First-principles data

formula & symmetry & system & theory & remark & highest optical phonon frequency at Γ [cm^-1] \\
\hline
CaY & Pm-3m & ε_[110] = -3%, uniaxial & PET-MAD-S 1.6 (machine-learned potential) & without LO-TO splitting & 180 \\